r²SCAN+rVV10 shifted to the HSE06 gap run on Fr2CuBrCl6 (I4/mmm) finished: photon energy hν at the 10 per micron onset of direct absorption = 1.48 eV, limiting efficiency of a 0.5-micrometre-thick solar cell based on the direct absorption spectrum = 32.3 %
r²SCAN shifted to the HSE06 gap run on Li10B14O25Br2 (No. 196) finished: photon energy hν at the 10 per micron onset of direct absorption = 9.36 eV, direct absorption coefficient at 589 nm = 0.00 per μm, limiting efficiency of a 0.5-micrometre-thick solar cell based on the direct absorption spectrum = 0.0 %